Formula & Functional & Remark & Result \\
\hline
SiB$_{0.833}$C$_{1.583}$N$_{0.75}$ glass (3.048 g/cc) & r2SCAN+rVV10 & a learned potential made the glass & E 348 GPa; mean coordination 3.75; average distance between bonded atoms 1.697 Å; ΔE$_f$ -0.0786 eV/atom; calculated pressure 7.8 GPa \\
tungsten-iridium-aluminum glass (59 at.% W, 31 at.% Ir and 10 at.% Al) & r2SCAN & a learned potential made the glass & mass density (ρ) 18.06 g/cm^3; mean coordination 12.3; average distance between bonded atoms 2.817 Å; ΔE$_f$ 0.0438 eV/atom \\
germanium-arsenic-tellurium-selenium glass (8 at.% Ge, 28 at.% As, 40 at.% Te and 24 at.% Se) & r2SCAN & a learned potential made the glass & static k value 17.6 \\
Si$_{21.7}$Zn$_{7.7}$P$_{5.6}$O$_{65}$ glass & r2SCAN+rVV10 & a learned potential made the glass & mass density (ρ) 2.670 g/cm^3; E 53.1 GPa; cation coordination number (mean) 3.98; average distance between bonded atoms 1.678 Å; ΔE$_f$ -2.62 eV/atom \\